Computed values

When the ordered GaP0.5Sb0.5(11-20) surface in P3m1 (6.1 Å film) is calculated with r2SCAN+rVV10, the specific surface energy is 0.65 J/m2. When the (010) surface of CrAs2 in Cmc21 (11.3 Å film) is calculated with PET-OMat-S (machine-learned potential), the specific surface energy is 0.71 J/m2. When the (100) surface of Sr2Cu2CoO2S2 in I4/mmm (3.8 Å film) is calculated with MACE-MPA-0 (machine-learned potential), the specific surface energy is 0.64 J/m2. We ran EAM (force field) on the Ag4Cu3Al(11-20) surface in R3m (5.6 Å film) and found that its specific surface energy is 1.24 J/m2. When the PdAu2Sn6(100) surface in C2/m (10.1 Å film) is calculated with vdW-DF-cx (remark: doubtful: it includes the strain energy of another functional's geometry), the specific surface energy is 0.86 J/m2. When the Al2MoO6(100) surface in P4_2/mnm (6.7 Å film) is calculated with MS1 (remark: doubtful: it includes the strain energy of another functional's geometry), the specific surface energy is 1.14 J/m2. When the Sc3Ru2Ni(110) surface in P4/mmm (9.0 Å film) is calculated with vdW-DF-cx (remark: doubtful: it includes the strain energy of another functional's geometry), the specific surface energy is 2.17 J/m2. When the ordered Hf0.5Ti0.5S2(100) surface in P2_1 (5.8 Å film) is calculated with DFT-HSE06, the specific surface energy is 0.24 J/m2. We ran BLYP+SOC on the (001) surface of MnSi2 in I4/mmm (7.3 Å film) (remark: doubtful: it includes the strain energy of another functional's geometry) and found that its specific surface energy is 0.92 J/m2. When the Y3Se2S2(001) surface in C2/m (6.8 Å film) is calculated with DFT-r2SCAN, the specific surface energy is 0.54 J/m2. We ran PET-OMat-S (machine-learned potential) on the Ti3Fe2Al(101) surface in P4/mmm (11.1 Å film) and found that its specific surface energy is 2.17 J/m2. When the Fe4Zn3(001) surface in I4/mmm (10.0 Å film) is calculated with DFT-PBEsol, the specific surface energy is 1.10 J/m2. We ran DFT-PBEsol on the V11Ru(001) surface in Immm (6.2 Å film) and found that its specific surface energy is 2.99 J/m2. We ran DFT-PBEsol on the Cr4SnS8(110) surface in F-43m (10.6 Å film) and found that its specific surface energy is 0.79 J/m2. When the LaPdGeP(100) surface in P4/nmm (10.4 Å film) is calculated with r2SCAN+SOC (remark: doubtful: it includes the strain energy of another functional's geometry), the specific surface energy is 1.23 J/m2. When the (001) surface of TlI3 in Pnma (19.1 Å film) is calculated with optPBE-vdW (remark: doubtful: it includes the strain energy of another functional's geometry), the specific surface energy is 0.18 J/m2. We ran DFT (LDA) on the Ni2CuSn4(0001) surface in R-3m (8.6 Å film) (remark: doubtful: it includes the strain energy of another functional's geometry) and found that its specific surface energy is 1.04 J/m2. We ran PET-MAD-S 1.6 (machine-learned potential) on the (010) surface of VMo2 in Cmcm (13.0 Å film) and found that its specific surface energy is 3.06 J/m2. We ran BEEF-vdW on the YSc2Al(110) surface in P4mm (11.7 Å film) (remark: doubtful: it includes the strain energy of another functional's geometry) and found that its specific surface energy is 1.15 J/m2. When the Co2Ni3(001) surface in I4/mmm (17.5 Å film) is calculated with DFT-PBEsol, the specific surface energy is 2.62 J/m2. When the Zr3Ni4Si2(10-10) surface in P-62m (16.3 Å film) is calculated with DFT-HSE06 (remark: doubtful: it includes the strain energy of another functional's geometry), the specific surface energy is 2.34 J/m2. We ran HISS on the Sc3CuAl2(101) surface in P4/mmm (6.1 Å film) (remark: doubtful: it includes the strain energy of another functional's geometry) and found that its specific surface energy is 1.56 J/m2. When the WCoGe(10-10) surface in P-62m (20.7 Å film) is calculated with HSE12s (remark: doubtful: it includes the strain energy of another functional's geometry), the specific surface energy is 1.40 J/m2. When the Pd5Se(100) surface in C2/m (15.4 Å film) is calculated with DFT (LDA) (remark: doubtful: it includes the strain energy of another functional's geometry), the specific surface energy is 1.81 J/m2. When the Rb2CdO2(001) surface in Pbcn (6.3 Å film) is calculated with SG4 (remark: doubtful: it includes the strain energy of another functional's geometry), the specific surface energy is 0.22 J/m2. We ran r2SCAN+SOC on the ordered Rb0.5K0.5N2(010) surface in C2/m (8.9 Å film) (remark: doubtful: it includes the strain energy of another functional's geometry) and found that its specific surface energy is 0.30 J/m2. We ran DFT (LDA) on the CaRhBi2(100) surface in P4/nmm (9.0 Å film) (remark: doubtful: it includes the strain energy of another functional's geometry) and found that its specific surface energy is 0.76 J/m2. When the Zr2TiVC4(11-20) surface in R3m (6.3 Å film) is calculated with DFT-HSE06 (remark: doubtful: it includes the strain energy of another functional's geometry), the specific surface energy is 3.07 J/m2. When the Al2NP(010) surface in Cm (5.2 Å film) is calculated with MACE-MPA-0+D3(BJ) (machine-learned potential), the specific surface energy is 1.47 J/m2. When the Mg3ZnAl3(10-10) surface in P6_3/m (13.7 Å film) is calculated with vdW-DF2 (remark: doubtful: it includes the strain energy of another functional's geometry), the specific surface energy is 0.53 J/m2. When the (10-10) surface of ScS (scandium monosulfide) in P6_3/mmc (12.3 Å film) is calculated with DFT (LDA) (remark: doubtful: it includes the strain energy of another functional's geometry), the specific surface energy is 1.15 J/m2. When the (001) surface of YbB12 (ytterbium dodecaboride) in Fm-3m (11.2 Å film) is calculated with DFT (LDA) (remark: doubtful: it includes the strain energy of another functional's geometry), the specific surface energy is 3.80 J/m2.